Simulation summary

With DFT-r2SCAN, we obtain for Au3Al on amorphous ZrO2 (remark: a learned potential made the glass; this method failed a lab check: effective work function on HfO₂) a metal gate effective work function of 4.18 eV. Calculations on Os deposited on a-SiO₂ with DFT-r2SCAN (remark: a learned potential made the glass) yield a metal gate effective work function of 4.63 eV, a Φ_m of the separated electrode of 4.88 eV and an unrelaxed work of separation of 0.845 J m-2. With DFT-r2SCAN, we obtain for PtRu deposited on a-HfO₂ (remark: a learned potential made the glass; this method failed a lab check: effective work function on HfO₂) a metal gate effective work function of 4.77 eV. Calculations on AlPt deposited on a-ZrO₂ with DFT-r2SCAN (remark: a learned potential made the glass; this method failed a lab check: effective work function on HfO₂) yield a metal gate effective work function of 3.99 eV. With DFT-r2SCAN, we obtain for Be₃Hf deposited on a-HfO₂ (remark: a learned potential made the glass; this method failed a lab check: effective work function on HfO₂) a metal gate effective work function of 3.72 eV. With DFT-r2SCAN, we obtain for SnZn deposited on a-ZrO₂ (remark: a learned potential made the glass; this method failed a lab check: effective work function on HfO₂) a metal gate effective work function of 4.04 eV. With DFT-r2SCAN, we obtain for Pt3Os on amorphous ZrO2 (remark: a learned potential made the glass; this method failed a lab check: effective work function on HfO₂) a metal gate effective work function of 4.91 eV. With DFT-r2SCAN, we obtain for LaRe deposited on a-HfO₂ (remark: a learned potential made the glass; this method failed a lab check: effective work function on HfO₂) a metal gate effective work function of 3.36 eV. Calculations on Zr deposited on a-SiO₂ with DFT-r2SCAN (remark: a learned potential made the glass) yield a metal gate effective work function of 3.69 eV, a Φ_m of the separated electrode of 3.43 eV and an unrelaxed work of separation of 2.97 J m-2. With DFT-r2SCAN, we obtain for CoHf deposited on a-HfSiO₄ (remark: a learned potential made the glass; this method failed a lab check: effective work function on HfO₂) a metal gate effective work function of 3.86 eV. With DFT-r2SCAN, we obtain for AuSr deposited on a-Al₂O₃ (remark: a learned potential made the glass; this method failed a lab check: effective work function on HfO₂) a metal gate effective work function of 3.23 eV. With DFT-r2SCAN, we obtain for LaPt deposited on a-HfO₂ (remark: a learned potential made the glass; this method failed a lab check: effective work function on HfO₂) a metal gate effective work function of 3.37 eV. Calculations on BaTl on amorphous HfO2 with DFT-r2SCAN (remark: a learned potential made the glass; this method failed a lab check: effective work function on HfO₂) yield a metal gate effective work function of 3.26 eV. With DFT-r2SCAN, we obtain for W₃Mg deposited on a-SiO₂ (remark: a learned potential made the glass) a metal gate effective work function of 3.37 eV, a Φ_m of the separated electrode of 3.36 eV and an unrelaxed work of separation of 1.56 J m-2. With DFT-r2SCAN, we obtain for Rh3Ti on amorphous ZrO2 (remark: a learned potential made the glass; this method failed a lab check: effective work function on HfO₂) a metal gate effective work function of 4.52 eV. With DFT-r2SCAN, we obtain for Mg₃Ca deposited on a-HfSiO₄ (remark: a learned potential made the glass; this method failed a lab check: effective work function on HfO₂) a metal gate effective work function of 3.63 eV. Calculations on Sc3Au on amorphous ZrO2 with DFT-r2SCAN (remark: a learned potential made the glass; this method failed a lab check: effective work function on HfO₂) yield a metal gate effective work function of 3.65 eV. Calculations on Pt₃Bi deposited on a-HfSiO₄ with DFT-r2SCAN (remark: a learned potential made the glass; this method failed a lab check: effective work function on HfO₂) yield a metal gate effective work function of 4.99 eV. Calculations on BaPt deposited on a-HfO₂ with DFT-r2SCAN (remark: a learned potential made the glass; this method failed a lab check: effective work function on HfO₂) yield a metal gate effective work function of 3.26 eV. Calculations on Ru deposited on a-Al₂O₃ with DFT-r2SCAN (remark: a learned potential made the glass; this method failed a lab check: effective work function on HfO₂) yield a metal gate effective work function of 4.54 eV. Calculations on PtSi₃ deposited on a-HfO₂ with DFT-r2SCAN (remark: a learned potential made the glass; this method failed a lab check: effective work function on HfO₂) yield a metal gate effective work function of 3.80 eV. With DFT-r2SCAN, we obtain for Sr₃Ir deposited on a-ZrO₂ (remark: a learned potential made the glass; this method failed a lab check: effective work function on HfO₂) a metal gate effective work function of 3.52 eV. With DFT-r2SCAN, we obtain for Ti deposited on a-HfO₂ (remark: a learned potential made the glass; this method failed a lab check: effective work function on HfO₂) a metal gate effective work function of 3.54 eV. Calculations on Au₃Ta deposited on a-Al₂O₃ with DFT-r2SCAN (remark: a learned potential made the glass; this method failed a lab check: effective work function on HfO₂) yield a metal gate effective work function of 4.52 eV.